TiIrCoCu (F-43m), on the lattice of TiIrCoAl by DFT-LDA -> net magnetization 0.09 μB per atom
Hf2TaS2Se4 (P3m1) by rev-vdW-DF2 -> volume per atom 22.8 A^3/atom